Simulation summary

At the PBE0-D3(BJ) on r2SCAN+rVV10 geometries level, the reaction Si-O + H2 → Si-H + H-O of one molecule with one Si-O bond in amorphous SiOCN with 11 at.% H (Si40O40N18C10H14 model) (lowest value found among bonds of this type) (remark: barely checked against measurements; the glass is a bond-switching model; probably about 0.2 eV too low, to judge by coupled cluster on molecules) shows a transition-state energy (relative to the free gas and the empty glass) of 1.63 eV.

At the transition-state theory on ωB97M-V//r2SCAN+rVV10 level, MoO2Cl2 adsorbed on a full inhibitor layer of 1,2,4-triazole (bound by triazole + NH2* → C2H2N3* + NH3; 3.4 per nm²), less one molecule per cell, on a-Si3N4 with an areal density of 4.3 per nm² for NH2 and 4.3 per nm² for NH (lateral cell area 1.16 nm², under 10 Pa of gas) (remark: not checked against measurements; one patch of a glass that a learned potential made; the slab has a lower form; with estimated vibrations) shows a log10 of the equilibrium fractional coverage by the intact molecule, ignoring reactions (400 °C) of -2.1.

According to r²SCAN, Hg on the Ga site in gallium nitride (total spin moment of 2 μB in the +1 charge state and 1 μB in the 0 charge state) (remark: one charge would lose its carrier to a band; the carrier changes its orbital on the way; such barriers missed their lab check, and real ones can be far lower) has a classical capture barrier from the configuration-coordinate curves (hole capture at charge 0) of 0.07 eV.

According to r²SCAN, Cu diffusing interstitially in hafnia [Pca21, No. 29] (path: the lowest for long-range travel along one line, charge +1) (remark: not checked against measurements) has a migration barrier at a hydrostatic volume change of -1.5% of 1.175 eV, a migration barrier at a hydrostatic volume change of +1.5% of 1.044 eV, a migration barrier at -2% biaxial strain in the (001) plane of 1.269 eV, a migration barrier at +2% biaxial strain in the (001) plane of 0.922 eV, a migration barrier at -1% strain under uniaxial stress along [100] of 1.175 eV and a migration barrier at +1% strain under uniaxial stress along [100] of 1.045 eV.

At the harmonic transition-state theory on RPBE//rev-vdW-DF2 level, the reaction MoOF* → MoF* + O* on Mo(110) precovered with 7.1 N per nm² (1.12 nm² cell) (remark: the layer rearranges into a higher form than its reference, and a lower one may exist; the barrier may be too high, as the path starts above the reactants' lowest state; the saddle has no imaginary mode on a rigid slab) shows a log10 of the forward rate constant in s⁻¹ (200 °C) of 8.3, a log10 of the forward rate constant in s⁻¹ (300 °C) of 9.0, a log10 of the forward rate constant in s⁻¹ (400 °C) of 9.5 and a log10 of the backward rate constant in s⁻¹ (300 °C, per site at unit coverages) of 3.3.

At the r2SCAN-D4//PBE0-D3(BJ) level, the gas-phase reaction Li(Me-amd) → Li + Me-amd (Me-amd: N,N'-dimethylacetamidinato) (remark: not checked against measurements) shows a bond dissociation enthalpy at 298 K of 345.8 kJ/mol.

At the r2SCAN + defect scattering theory level, Sb on Cu's site in Cu [Fm-3m] shows a residual resistivity in the dilute limit of 4.72 μΩ cm per at.%.

At the HSE06 ΔSCF on r2SCAN+rVV10 geometries level, a surface Ti atom (bonded to 4 O, and to S of the adsorbate; 1.5 Å below the adsorbate-free surface's top heavy atom) beside the adsorbed product of the step OH* + EtSH → SEt* + H2O on TiO2(001) (anatase, hydroxylated, terminal OH at 4.7 nm⁻²) (adsorbed at an areal density of 0.78/nm²) (remark: its lab check passed, but had no case like this; the real surface's full reconstruction is left out; the product may have lower forms; less sure for a transition metal in a compound) shows a core-level Ti 2p3/2 binding-energy shift (relative to the substrate's own line) of -0.89 eV.

At the r2SCAN+rVV10//rev-vdW-DF2 level, TaCl4* + NH3* formation from Ta(NH3)Cl4* on the (10-11) plane of ε-TaN with a terminating N layer (remark: this method puts whole depositions too far uphill) shows a reaction energy (each species adsorbed separately) of -0.95 eV.

At the ωB97X-D3(BJ) level, gaseous GaCl2(OtBu)⁻ (doublet, anion of: (tert-butoxo)dichlorogallium) shows a Hirshfeld charge on the Ga atom of 0.21 e, a Hirshfeld charge on each Cl atom of -0.38 e, a Hirshfeld charge on the tert-butoxo ligand of -0.46 e, a Hirshfeld spin population on the Ga atom of 0.72, a Hirshfeld spin population on each Cl atom of 0.11 and a Hirshfeld spin population on the tert-butoxo ligand of 0.07.

At the ωB97M-V//ωB97X-D3(BJ) level, gaseous AuMe(PF3) (name: methyl(trifluorophosphine)gold) shows a C 2p share of the orbital emptied by vertical ionization of 54 %, a Au 6s share of the orbital emptied by vertical ionization of 26 %, a Au 5d share of the orbital emptied by vertical ionization of 9 % and a root-mean-square radius of the orbital emptied by vertical ionization of 1.6 Å.

According to r2SCAN-D4//ωB97X-D3(BJ), the gas-phase reaction Hf(CH3O)3Cp + SiH3NHSiH3 → Hf(N(SiH3)2)(CH3O)2Cp + CH3OH (second reactant: a molecular model of an imide bridge; surface modeled: silicon nitride) (remark: not checked against measurements; the saddle lies below the separated products) has an activation enthalpy at 298 K (from separated reactants, singlet path) of 14.5 kJ/mol.

According to HSE06 on r2SCAN geometries, an In atom (neighbours O at 2.08, 2.09, 2.11, 2.16 and 2.17 Å; nearest metal Ga at 3.10 Å; 4.34 Å from the defect) at an O vacancy (charge +1; the missing O was bonded to 2 In and 1 Ga; nearest metals Ga at 1.8 Å, In at 2.5 Å, In at 2.5 Å, Zn at 2.9 Å and Ga at 3.0 Å) in In-Ga-Zn oxide (amorphous, 2:3:1 metal atomic ratio) (remark: not checked against measurements; a learned potential made the glass; it may ionize in a larger cell; this method's Ga and In couplings were 30 to 70% too small in two measured radicals; the isotropic part lacks core polarization; this form is never the stable one in HSE06) has an isotropic ¹¹⁵In hyperfine coupling of 118 MHz, a principal ¹¹⁵In hyperfine value (smallest in size) of 116 MHz, a principal ¹¹⁵In hyperfine value (middle in size) of 117 MHz and a principal ¹¹⁵In hyperfine value (largest in size) of 122 MHz.

According to harmonic transition-state theory on optB88-vdW//rev-vdW-DF2, the reaction Co(Me-amd)2* → Co(CH3NC(CH3)NCH2)(Me-amd)* + H* on Co/Si-terminated CoSi(100) precovered with 6.4 Cl per nm² (1.56 nm² cell, Me-amd: N,N'-dimethylacetamidinate) (remark: the same calculation in rev-vdW-DF2 missed its lab check on clean surfaces' barriers; may be too fast, as any rise to the separated fragments isn't counted) has a log10 of the forward rate constant in s⁻¹ (200 °C) of 1.7, a log10 of the forward rate constant in s⁻¹ (300 °C) of 3.8, a log10 of the forward rate constant in s⁻¹ (400 °C) of 5.2 and a log10 of the reaction probability per collision from the gas (300 °C, if the layer doesn't block it) of -0.2.

At the r2SCAN+rVV10 level, a surface O atom (bonded to H and Si; donating an H bond to O; 2.5 Å below the adsorbate-free surface's top heavy atom) beside reacted EtCOOH (split into C3H5O2 (on Si) and H (on O)) on dried amorphous SiO2, with strained, exposed Si and 1.4 free OH per nm² (coverage 0.69 per nm²) (remark: one small patch, and a learned potential made the glass; the surface is metastable, as it has a lower form; other products may be lower) shows a bond length O-H of 0.97 Å, a bond length O-Si of 1.61 Å and a hydrogen-bond length from H to its acceptor (donated to O) of 1.73 Å.

At the transition-state theory on optB88-vdW//r2SCAN+rVV10 level, the reaction [CH3O]* + Ru(EtCp)2 → EtCp* + [CH3O]Ru(EtCp)* (Ru(EtCp)2 = bis(ethylcyclopentadienyl)ruthenium) at a full inhibitor layer of trimethoxy(phenyl)silane (bound by SiPh(OMe)3 → SiC8H11O2* + CH3O*; 1.1 per nm²), less one molecule per cell, on bare TiN(100) slab (lateral cell area 1.78 nm², under 10 Pa of gas) (remark: not checked against measurements; an unconfirmed saddle; its electronic state is in doubt; with estimated vibrations) shows a log10 of the rate constant of the reaction from the adsorbed state in s⁻¹ (250 °C) of -11.7.

At the PBEsol level, a single W adatom on Ru(0001) with 0.25 ML Si substituted into the top layer (remark: not checked against measurements; the added element's arrangement is assumed) shows a hopping diffusion barrier in the easiest direction of 0.674 eV and a barrier for exchange with a surface atom of 0.787 eV.

According to r2SCAN-D4//ωB97X-D3(BJ), the gas-phase dissociative electron attachment e⁻ + Ge(NMe2) → Ge + NMe2⁻ (remark: not checked against measurements; an atom's spin-orbit lowering may be too small) has a thermochemical threshold energy at 0 K of 2.73 eV.

According to HISS, regular Zn-O bond near the a-SiO2/a-InGaZnO4 interface (0.6 Å into the amorphous SiO2 from interface 1, total charge 0, reaction: Zn-O + HCl → Zn-Cl + H-O) (remark: one path at one site in one model; not checked against measurements) has an energy of the initial state relative to the neutral site alone and HCl in the gas of 0.09 eV, an energy of the transition state relative to the neutral site alone and HCl in the gas of 2.69 eV and an energy of the final state relative to the neutral site alone and HCl in the gas of 2.25 eV.

At the r²SCAN level, the halfway point of the 1/2[1-11](110) slip path in a random bcc W0.5Mo0.5 alloy (no segregation) (remark: not checked against measurements) shows a generalized stacking fault energy of 1759 mJ/m².

At the HSE06 on r2SCAN geometries level, an O atom (bonded to 3 Ga; 3.98 Å from the defect) at an O vacancy (charge 0; the missing O was bonded to 3 Ga; nearest metals Ga at 1.5 Å, Ga at 1.7 Å, Ga at 2.0 Å, Ga at 2.8 Å and Ga at 3.1 Å) in amorphous Ga2O3 (a-Ga2O3) (remark: such values missed their lab check; a learned potential made the glass) shows a quadrupole coupling C_Q of ¹⁷O of 4.70 MHz.

At the HSE06 level, F on the C site paired with P on the C site in 4H-silicon carbide (energetically preferred configuration in each charge state) (remark: not checked against measurements) shows a relaxation volume (charge +1, Fermi level at the valence band top) of 16.6 Å³, a relaxation volume (charge +1, Fermi level at the conduction band bottom) of 16.9 Å³, a slope of the formation energy with tensile biaxial strain in the (001) plane (charge +1, Fermi level at the valence band top) of -250 meV/%, a slope of the formation energy with tensile strain under uniaxial stress along [100] (charge +1, Fermi level at the valence band top, minimum over orientations) of -176 meV/% and a slope of the formation energy with tensile strain under uniaxial stress along [100] (charge +1, Fermi level at the valence band top, maximum over orientations) of 20 meV/%.

At the optB88-vdW//rev-vdW-DF2 level, CH3N(CH)CH_ads on nickel (111) (remark: the same calculation in rev-vdW-DF2 missed its lab check) shows a formation energy (against CH4(g), NH3(g) and H2(g)) of 3.42 eV.

At the ωB97M-V/SMD//B3LYP-D4 with no outer waters level, the aqueous [CeCl(OH)(H2O)6]⁺ ion (dodecahedral, doublet) shows a Wiberg bond order from Ce to Cl of 0.40, a Wiberg bond order from Ce to hydroxide of 0.85, a lowest Wiberg bond order from Ce to water of 0.23 and a highest Wiberg bond order from Ce to water of 0.29.